1. PbZn3SeSTe2 in Cm: PBE mean distance from the Pb site to its 4 nearest neighbours 2.964 Å